First-principles data

[r2SCAN] Sc2Cd (Cmcm, no. 63), with the lattice vectors of Sc2Zn: density of states within about 0.2 eV of the Fermi energy = 1.046 states/eV per atom
[PBEsol] TaRu2 (Cmmm, no. 65): density of states within about 0.2 eV of the Fermi energy = 0.961 states/eV per atom, arithmetic mean of the Voigt and Reuss shear moduli = 109.3 GPa, Hill Young's modulus E_H = 291.1 GPa, Poisson's ratio (Voigt–Reuss–Hill average) = 0.331, polycrystalline longitudinal sound velocity = 5.489 km/s, polycrystalline transverse sound velocity = 2.756 km/s
[vdW-DF3-opt2] TiNbV4 (F-43m, no. 216): density of states within about 0.2 eV of the Fermi energy = 1.817 states/eV per atom
[GAM] CaCu2Al3 (P6/mmm, no. 191): density of states within about 0.2 eV of the Fermi energy = 0.255 states/eV per atom
[LDA] Zr2S2SeTe (P3m1, no. 156), +0.5% biaxial strain parallel to (0001): density of states within about 0.2 eV of the Fermi energy = 0.271 states/eV per atom, E_strained − E_unstrained = 0.477 meV per atom, half-trace of the in-plane stress tensor (compression negative) = 0.716 GPa
[LDA] CaV2Ga4 (I4/mmm, no. 139): density of states within about 0.2 eV of the Fermi energy = 0.713 states/eV per atom
[WC] MgYCuGa (F-43m, no. 216): density of states within about 0.2 eV of the Fermi energy = 0.349 states/eV per atom, ⟨v_F⟩ = 7.346 10⁵ m/s
[vdW-DF3-opt2] HfNbNi (Ima2, no. 46), with the lattice vectors of TaNbNi: density of states within about 0.2 eV of the Fermi energy = 0.945 states/eV per atom
[HSE06] MoRu3Al2 (P4/mmm, no. 123): density of states within about 0.2 eV of the Fermi energy = 0.356 states/eV per atom, arithmetic mean of the Voigt and Reuss shear moduli = 114.6 GPa, Hill Young's modulus E_H = 297.6 GPa, elastic constant C11 = 345.8 GPa, elastic constant C12 = 199.1 GPa, elastic constant C13 = 177.6 GPa
[LDA] Sn2Te3 (R-3m, no. 166): density of states within about 0.2 eV of the Fermi energy = 0.538 states/eV per atom
[HSE06] Ca2Au3Si (Pmm2, no. 25), with the lattice vectors of Sr2Au3Si: density of states within about 0.2 eV of the Fermi energy = 0.361 states/eV per atom
[HSE03] Co2ZrGe2 (I4/mmm), -0.8% biaxial strain in the (110) plane: density of states within about 0.2 eV of the Fermi energy = 0.353 states/eV per atom, E_strained − E_unstrained = 2.187 meV per atom, half-trace of the in-plane stress tensor (compression negative) = -3.147 GPa